Calculated properties

PBEsol run on B diffusion along the Σ9 (221)[1-10] STGB in bcc W (remark: the same calculation in r2SCAN missed its lab check) finished: migration barrier of the interstitial B (along [1-10]) = 1.22 eV, migration barrier of the interstitial B (along [11-4]) = 2.30 eV
RPBE run on lattice diffusion of B in Ir (remark: the same calculation in r2SCAN missed its lab check) finished: migration barrier of the interstitial B = 2.26 eV
PBEsol run on lattice diffusion of B in Rh (remark: the same calculation in r2SCAN missed its lab check) finished: migration barrier of the interstitial B = 2.31 eV